Computed values

With AM05, we obtain for WHfO5 [No. 12] (-0.5% uniaxial strain along [001]) (remark: doubtful) a hole mass (harmonic mean over directions) of 2.232 m_e.

With DFT (LDA), we obtain for CdCu2SiS2Se2 [No. 42] a hole mass (harmonic mean over directions) of 0.377 m_e.

Calculations on RhC6N6H3 [No. 162] (+2.4% biaxial strain in the (0001) plane) with GLLB-SC yield a hole mass (harmonic mean over directions) of 3.601 m_e.

With DFT-PBEsol, we obtain for ZnLi2SiTe4 [No. 82] a hole mass (harmonic mean over directions) of 0.354 m_e, a shear modulus (Hill average) of 11.85 GPa, a Young's modulus (Hill average) of 31.50 GPa, an elastic constant C11 of 42.74 GPa and an elastic constant C12 of 21.28 GPa.